First-principles data

Formula  Symmetry  Case  Method  Remark  Result  observed
TiGeSi  Imm2  (010) surface plane, 7.0 Å film  MACE-MPA-0 (machine-learned potential)  doubtful  surface energy 1.50 J/m²  -
ZrSnS4  P2/m  sheet, 5 layers  LAK  -  ionization potential 6.94 eV  -
3R-MoSe2  -  2D sheet, 2 layers  rev-vdW-DF2  -  ionization potential 5.32 eV  -
TiS3  P21/m  -  optB88-vdW  -  formation energy -1.25 eV per atom  -
Hf2CN  R-3m  Zr replacing Hf (next to 3 C and 3 N), 6.25% Zr  PBEsol  -  lattice constant a 3.225 Å; lattice constant c 31.52 Å; mean distance from the doped site to its 6 nearest neighbours 2.301 Å; change in volume per atom 0.259 %  -
Mo2W  I4/mmm  (110) surface plane, 4.4 Å film  PBEsol  -  mean distance to the nearest neighbour 2.551 Å; distance between the film's outermost nuclei 2.033 Å; shortest distance between two atoms 2.551 Å  -
Hf2N2S  P63/mmc  -  PBEsol  -  elastic Debye temperature 393.2 K  -
Li3Pb  Fm-3m  neutral Pb vacancy, 32-atom cell, Pb-rich  PBEsol  -  formation energy 1.49 eV  -
Cd8S4TeSe3  P3m1  -  PBE  -  formation energy -0.59 eV per atom  -
TiP-type ZrAs  P63/mmc  neutral As vacancy (site 1 of 2), 32-atom cell, Zr-rich  SevenNet-l3i5 (machine-learned potential)  -  formation energy 0.56 eV  -
Zr3Hf  P63/mmc  (0001) surface plane, 7.6 Å film  PBE  -  density of states within about 0.2 eV of the Fermi level 1.672 states/eV per atom  -
rock salt MgO  -  (001) surface plane, 10.5 Å film  PW91  -  theoretical smallest direct gap 3.529 eV  bulk MgO (rock-salt, Fm-3m): band gap = 7.8 eV (approximate)
NbSSe  Pm  sheet, 2 layers  PBE+D3(BJ)  -  mean distance to the nearest neighbour 2.505 Å; height between the outermost atoms 9.459 Å; mean spacing of the layers 6.104 Å  -
HfZr2GeO8  I-4  -  MACE-MPA-0 (machine-learned potential)  -  volume 11.3 Å³ per atom  -
SnGe2Si9  P31m  -  PBEsol  -  bulk modulus 83 GPa  -
GaSbP2  Ima2  (010) surface plane, 9.6 Å film  PBEsol  -  ionization potential 4.56 eV  -
Pt3LaSi  Pm  neutral Si monovacancy, 30-atom cell, from the pure elements  PBEsol  -  formation energy 2.76 eV  -
CuAgCo2  P4mm  -  PBE  -  net magnetic moment 0.80 μB per atom  -
W2Se3S  Cm  -  HSE06  -  theoretical smallest direct gap 1.872 eV  -
Pd2Si  P31m  neutral Si antisite on the Pd site (4-fold site), 27-atom cell, Pd-rich  LDA  -  formation energy 4.92 eV  -
ThBiSe  P4/nmm  (101) surface, 11.6 Å film  r2SCAN  doubtful  density of states within about 0.2 eV of the Fermi level 0.314 states/eV per atom  -
MgSi2  R-3m  neutral Mg monovacancy, 48-atom cell, Mg-rich  MACE-MPA-0 (machine-learned potential)  -  formation energy 0.66 eV  -
GaAgSeTe  P3m1  (11-20) surface plane, 9.6 Å film  PBE+D3(BJ)  -  electron affinity 4.41 eV  -
FeB-type PtY  -  (010) surface plane, 6.7 Å film  PBE  doubtful: it includes the strain energy of another functional's geometry  surface energy 1.30 J/m²  -
NdPt3  Pm-3m  -  PBEsol  -  net magnetic moment 0.68 μB per atom  -
InGa3Te4  P3m1  Fe substituting for Ga (site 1 of 3), 1 in 12  LDA  doubtful: the moment doesn't fit the electron count, so bands are partly filled on this k-mesh  net spin moment of the cell 3.208 μB; largest spin moment on one atom 2.948 μB  -
Ti2CN  R-3m  neutral N-on-C antisite, 32-atom cell, from the pure elements  LDA  -  formation energy -2.64 eV  -
CuPt-ordered Ga2AsSb  -  -  LDA  doubtful: it includes the strain energy of another functional's geometry  formation energy -0.18 eV per atom  -
In4P3N  P-43m  -  PET-MAD-S 1.6 (machine-learned potential)  -  formation energy -0.21 eV per atom  -
Al2Se2ClBr  Pmm2  Te replacing Br, under -1.2% of biaxial strain in the (001) plane (on the ordered crystal's own axes), 1 in 4  PBE+D4  doubtful: it includes the strain energy of another functional's geometry  substitution energy 2.48 eV  -
InAlSbBi  R3m  (11-20) surface plane, 9.2 Å film  HSE06  -  ionization potential 4.79 eV  -
L12 Sn3La  Pm-3m  (111) surface plane, 5.6 Å film  PBEsol  doubtful  density of states within about 0.2 eV of the Fermi level 0.682 states/eV per atom  -